{"compound": "V4MnRu", "space_group": "P4/mmm", "method": "RPA@r2SCAN", "E_f [eV per atom]": -0.31}
{"compound": "trigonal TaMo2Se2Te4", "space_group": "No. 156", "method": "HSE06", "remark": "doubtful: it includes the strain energy of another functional's geometry", "E_f [eV per atom]": -0.53}
{"compound": "Pb2AuCuS2F2", "space_group": "P-4m2", "method": "PBEsol", "E_f [eV per atom]": -0.97}
{"compound": "tetragonal Li2PbSnS2Se2", "space_group": "No. 111", "system": "P2 order with 67% unlike pairs", "method": "PBEsol", "E_f [eV per atom]": -0.77}
{"compound": "Ga5Al3Sb8", "space_group": "R3m", "method": "PET-OMAD-S (machine-learned potential)", "E_f [eV per atom]": -0.12}
{"compound": "monoclinic Ag2Al5", "space_group": "No. 12", "method": "HSE06", "remark": "doubtful: it includes the strain energy of another functional's geometry", "E_f [eV per atom]": -0.02}
{"compound": "rhombohedral Al6MoO12", "space_group": "No. 148", "method": "HSE06", "E_f [eV per atom]": -2.73}
{"compound": "Mn6FeGaC2", "space_group": "Fm-3m", "method": "r²SCAN", "remark": "doubtful", "E_f [eV per atom]": -0.08}
{"compound": "cubic HfLi4Zn", "space_group": "No. 216", "method": "WC", "remark": "doubtful: it includes the strain energy of another functional's geometry", "E_f [eV per atom]": 0.26}
{"compound": "hexagonal Zr3MnAl3Si2", "space_group": "No. 189", "method": "BLYP", "E_f [eV per atom]": -0.54}
{"compound": "hexagonal Pt5Cu", "space_group": "No. 189", "method": "r²SCAN", "E_f [eV per atom]": 0.00}
{"compound": "tetragonal Au2CuP", "space_group": "No. 123", "method": "r²SCAN", "E_f [eV per atom]": 0.26}
{"compound": "rhombohedral Y5P4Sb", "space_group": "No. 166", "method": "HSE06", "remark": "doubtful: it includes the strain energy of another functional's geometry", "E_f [eV per atom]": -1.75}
{"compound": "tetragonal Zn5In2S8", "space_group": "No. 119", "method": "TM", "remark": "doubtful: it includes the strain energy of another functional's geometry", "E_f [eV per atom]": -0.71}
{"compound": "orthorhombic Al3As2Sb", "space_group": "No. 71", "method": "PBEsol", "E_f [eV per atom]": -0.14}
{"compound": "orthorhombic Hf2FeSi", "space_group": "No. 63", "method": "r2SCAN+rVV10", "remark": "doubtful: it includes the strain energy of another functional's geometry", "E_f [eV per atom]": -0.53}
{"compound": "HfN", "space_group": "F-43m", "measured": "HfN (cubic, Fm-3m): formation enthalpy = -369 kJ/mol, or -1.912 eV/atom (298 K)", "method": "PBEsol", "E_f [eV per atom]": -1.60}
{"compound": "orthorhombic Ge4SPoTe2", "space_group": "No. 42", "method": "revTPSS", "remark": "doubtful: it includes the strain energy of another functional's geometry", "E_f [eV per atom]": -0.08}
{"compound": "Ca5Au4Al", "space_group": "P4/mmm", "method": "r²SCAN", "E_f [eV per atom]": -0.69}
{"compound": "trigonal Ta2MoSiC4", "space_group": "No. 156", "method": "vdW-DF3-opt2", "E_f [eV per atom]": 0.12}
{"compound": "monoclinic InGaB2As4", "space_group": "No. 8", "method": "PBEsol", "E_f [eV per atom]": 0.05}
{"compound": "RbGaHf2O6", "space_group": "P4/mmm", "method": "r²SCAN", "E_f [eV per atom]": -2.93}
{"compound": "LiCu2TaSeS3", "space_group": "Imm2", "method": "AM05", "remark": "doubtful: it includes the strain energy of another functional's geometry", "E_f [eV per atom]": -0.75}
{"compound": "tetragonal Cd2Be3Se5", "space_group": "No. 119", "method": "PBEsol", "E_f [eV per atom]": -0.64}
{"compound": "monoclinic NaSbO2", "space_group": "No. 15", "method": "PBEsol", "E_f [eV per atom]": -1.57}
{"compound": "Hf5S4", "space_group": "I4/m", "method": "r²SCAN", "E_f [eV per atom]": -1.26}
{"compound": "tetragonal Ta4AlSn", "space_group": "No. 97", "method": "PET-OMAD-S (machine-learned potential)", "E_f [eV per atom]": 0.03}
{"compound": "Li2Ge2Te3", "space_group": "C2/m", "method": "PET-MAD-S 1.6 (machine-learned potential)", "E_f [eV per atom]": -0.44}
{"compound": "tetragonal Ba2Ca2AsBiS", "space_group": "No. 107", "method": "PBEsol", "E_f [eV per atom]": -1.34}
{"compound": "orthorhombic Os4O5", "space_group": "No. 63", "method": "r²SCAN", "E_f [eV per atom]": -0.21}
{"compound": "orthorhombic RhCu5", "space_group": "No. 65", "method": "PBEsol", "E_f [eV per atom]": 0.03}
{"compound": "orthorhombic Rb2CuBrCl2I", "space_group": "No. 38", "method": "PBEsol", "remark": "not the ground state", "E_f [eV per atom]": -1.27}